Computed values

At the r2SCAN+D3(BJ) level, YGeTe3 (space group P-31m) shows a mh* (harmonic average over directions) of 0.367 m_0.

According to mTASK, SnMg2SiP4 (space group I-4, #82) has a mh* (harmonic average over directions) of 0.511 m_0.

According to r²SCAN, Sb2OSe2 (space group Cmc2_1, #36) has a mh* (harmonic average over directions) of 0.547 m_0 and a largest normal-mode wavenumber at the simulation cell's Brillouin-zone center of 520.9 cm⁻¹.

According to MN15-L, CaSrO2 (space group R-3m, #166) has a mh* (harmonic average over directions) of 0.891 m_0.

At the MS0 level, Na3HF2 (space group P-3m1, #164) (remark: doubtful) shows a mh* (harmonic average over directions) of 1.964 m_0.

According to r²SCAN, AuGeP (space group R3m, #160) has a mh* (harmonic average over directions) of 0.271 m_0.

According to r²SCAN, HgBa2S2Br2 (space group C2/m, #12) (remark: doubtful) has a mh* (harmonic average over directions) of 1.713 m_0.

According to mBJ, RbKZn2F6 (space group Fm-3m) (remark: doubtful) has a mh* (harmonic average over directions) of 1.422 m_0.